Calculated properties

triclinic WTa3Ti2 (space group P-1, triclinic); r2SCAN meta-GGA; D_calc 13.17 g cm⁻³; E_hull (compound itself excluded from the hull) 36 meV atom⁻¹; E_coh 6.84 eV/atom; DOS at the Fermi level 1.15 per eV per atom
cubic SnPb3Te4 (space group Pm-3m, cubic); r2SCAN+rVV10; D_calc 7.72 g cm⁻³; E_hull (compound itself excluded from the hull) 5 meV atom⁻¹; E_coh 3.28 eV/atom
orthorhombic Fe2Y5Te2 (space group Cmcm, orthorhombic); r2SCAN meta-GGA; D_calc 5.82 g cm⁻³; E_hull (compound itself excluded from the hull) 17 meV atom⁻¹; E_coh 4.53 eV/atom; DOS at the Fermi level 0.41 per eV per atom
YMnSn2 (space group Pbam); r2SCAN meta-GGA; D_calc 6.83 g cm⁻³; E_hull (compound itself excluded from the hull) -17 meV atom⁻¹; E_coh 3.96 eV/atom; DOS at the Fermi level 0.47 per eV per atom
triclinic Au7YBa4F32 (space group P1, triclinic), NM calculation; r2SCAN meta-GGA; D_calc 5.95 g cm⁻³; E_coh 3.82 eV/atom
rhombohedral Al4C3 (space group R-3m, rhombohedral); r2SCAN meta-GGA; D_calc 2.98 g cm⁻³; E_hull (compound itself excluded from the hull) -220 meV atom⁻¹; E_coh 5.54 eV/atom [observed: density 2.95 g/cm³ (hexagonal, 298 K)]
orthorhombic Cd5Sr6 (space group Immm, orthorhombic); r2SCAN meta-GGA; D_calc 4.59 g cm⁻³; E_hull (compound itself excluded from the hull) 29 meV atom⁻¹; E_coh 1.75 eV/atom; DOS at the Fermi level 0.76 per eV per atom
rhombohedral PbSb2Te4 (space group R-3m, rhombohedral); r2SCAN+rVV10; D_calc 6.83 g cm⁻³; E_hull (compound itself excluded from the hull) 9 meV atom⁻¹; E_coh 2.87 eV/atom
ScSbSe (space group P4/nmm); r2SCAN meta-GGA; D_calc 5.58 g cm⁻³; E_hull (compound itself excluded from the hull) 104 meV atom⁻¹; E_coh 4.27 eV/atom; DOS at the Fermi level 0.40 per eV per atom
inverse Heusler Mn2RuSi (space group F-43m); r2SCAN meta-GGA; D_calc 8.14 g cm⁻³; E_hull (compound itself excluded from the hull) 52 meV atom⁻¹; E_coh 4.72 eV/atom; DOS at the Fermi level 0.37 per eV per atom
tetragonal PtLaGe (space group I41md, tetragonal); r2SCAN meta-GGA; D_calc 9.76 g cm⁻³; E_hull (compound itself excluded from the hull) -69 meV atom⁻¹; E_coh 5.70 eV/atom; DOS at the Fermi level 0.57 per eV per atom
orthorhombic Ga5Ge (space group Cmmm, orthorhombic); r2SCAN meta-GGA; D_calc 6.44 g cm⁻³; E_hull (compound itself excluded from the hull) 202 meV atom⁻¹; E_coh 2.81 eV/atom; DOS at the Fermi level 0.36 per eV per atom
tetragonal InZnGeAs3 (space group I-42d, tetragonal); r2SCAN+rVV10; D_calc 5.47 g cm⁻³; E_hull (compound itself excluded from the hull) 26 meV atom⁻¹; E_coh 3.17 eV/atom
rhombohedral SrZrB2O6 (space group R-3, rhombohedral); r2SCAN+rVV10; D_calc 4.06 g cm⁻³; E_hull (compound itself excluded from the hull) 13 meV atom⁻¹; E_coh 6.97 eV/atom
orthorhombic Zn3RhBa3 (space group Cmcm, orthorhombic); r2SCAN meta-GGA; D_calc 5.18 g cm⁻³; E_hull (compound itself excluded from the hull) 36 meV atom⁻¹; E_coh 2.55 eV/atom; DOS at the Fermi level 0.92 per eV per atom
CsCl-type RuSi; DFT (PBEsol); D_calc 8.70 g cm⁻³; E_hull (compound itself excluded from the hull) -78 meV atom⁻¹; DOS at the Fermi level 0.13 per eV per atom [observed: density 8.5 g/cm³ (β, B2)]
olivine-type Ca2SiSe4; r2SCAN+rVV10; D_calc 3.61 g cm⁻³; E_hull (compound itself excluded from the hull) 8 meV atom⁻¹; E_coh 4.40 eV/atom
Y7RhNb8O32 (space group C2), no spin; r2SCANh; D_calc 5.68 g cm⁻³
orthorhombic FeTi63 (space group Fmm2, orthorhombic); DFT (PBEsol); D_calc 4.80 g cm⁻³; E_hull (compound itself excluded from the hull) 34 meV atom⁻¹; DOS at the Fermi level 0.95 per eV per atom
GaMo2C MAX phase; DFT-LDA; D_calc 8.90 g cm⁻³; E_hull (compound itself excluded from the hull) 26 meV atom⁻¹; DOS at the Fermi level 0.55 per eV per atom [observed: density 8.79 g/cm³ (theoretical density from lattice parameters)]
Er4OsBr4 (space group C2/c); r2SCAN meta-GGA; D_calc 7.79 g cm⁻³; E_hull (compound itself excluded from the hull) -68 meV atom⁻¹
orthorhombic IrNi3Y4 (space group Pmm2, orthorhombic); r2SCAN meta-GGA; D_calc 7.33 g cm⁻³; E_hull (compound itself excluded from the hull) 17 meV atom⁻¹; E_coh 5.20 eV/atom; DOS at the Fermi level 0.70 per eV per atom
tetragonal Ta3Te2 (space group I4/mmm, tetragonal); DFT-LDA; D_calc 12.39 g cm⁻³; E_hull (compound itself excluded from the hull) -1 meV atom⁻¹; DOS at the Fermi level 0.46 per eV per atom
ErAgGe (space group P-62m); r2SCAN meta-GGA; D_calc 9.60 g cm⁻³; E_hull (compound itself excluded from the hull) -71 meV atom⁻¹; DOS at the Fermi level 0.10 per eV per atom
monoclinic PtNb2S7 (space group C2/m, monoclinic); r2SCAN+D4; D_calc 5.08 g cm⁻³; E_hull (compound itself excluded from the hull) 56 meV atom⁻¹; DOS at the Fermi level 0.11 per eV per atom
tetragonal Al5Mn2Sc (space group I4/mmm, tetragonal); r2SCAN meta-GGA; D_calc 3.89 g cm⁻³; E_hull (compound itself excluded from the hull) 15 meV atom⁻¹; E_coh 3.95 eV/atom; DOS at the Fermi level 0.35 per eV per atom
BiSc4Se3 (space group Pmmm); r2SCAN meta-GGA; D_calc 5.88 g cm⁻³; E_hull (compound itself excluded from the hull) 67 meV atom⁻¹; E_coh 4.76 eV/atom; DOS at the Fermi level 0.60 per eV per atom
rhombohedral Tb2SeS (space group R-3m, rhombohedral); r2SCAN meta-GGA; D_calc 7.86 g cm⁻³; E_hull (compound itself excluded from the hull) -7 meV atom⁻¹; DOS at the Fermi level 0.32 per eV per atom
CoIn12V3O28 (space group Imm2); r2SCAN meta-GGA; D_calc 6.48 g cm⁻³; E_hull (compound itself excluded from the hull) 77 meV atom⁻¹; E_coh 4.77 eV/atom
monoclinic Zn3Na2F8 (space group C2/m, monoclinic); r2SCAN meta-GGA; D_calc 3.91 g cm⁻³; E_hull (compound itself excluded from the hull) 20 meV atom⁻¹; E_coh 3.75 eV/atom
monoclinic GdNa3I6 (space group P21/c, monoclinic); r2SCAN+rVV10; D_calc 4.49 g cm⁻³; E_hull (compound itself excluded from the hull) 24 meV atom⁻¹; E_coh 3.14 eV/atom
monoclinic Bi3SbTe2 (space group C2/c, monoclinic); r2SCAN+rVV10; D_calc 8.52 g cm⁻³; E_hull (compound itself excluded from the hull) 105 meV atom⁻¹; E_coh 2.63 eV/atom; DOS at the Fermi level 0.64 per eV per atom